When trigonal WRuN2 [No. 156] is calculated with PBEsol, the V/N is 11.1 Å3/atom.

When YVSe4 [I41/a] is calculated with r²SCAN, the V/N is 25.2 Å3/atom.